Crystal	System	Theory	Remark	Upper-bound log10 k(p→∞) at 200 °C, with k in s⁻¹	Upper-bound log10 k(p→∞) at 300 °C, with k in s⁻¹	Upper-bound log10 k(p→∞) at 400 °C, with k in s⁻¹
the gas-phase reaction ZrCl3(NH2) → ZrCl2(NH2) + Cl	-	a collision-limit estimate on ωB97M-V//PBE0-D3(BJ)	not checked against measurements	-36.9	-27.7	-21.2
gas-phase reaction SnH3(CF3) → SnH3 + CF3	-	a collision-limit estimate on ωB97M(2)//PBE0-D3(BJ)	not checked against measurements	-12.6	-7.3	-3.5
gas-phase reaction Fe(C6H6)(chd) → Fe(chd) + C6H6	chd: 1,3-cyclohexadiene	a collision-limit estimate on PBE0-D3(BJ)	not checked against measurements	0.7	4.1	6.5
gas-phase reaction GeCl3(OSiH3) → GeCl3 + OSiH3	-	a collision-limit estimate on ωB97M(2)//PBE0-D3(BJ)	not checked against measurements	-29.5	-21.1	-15.2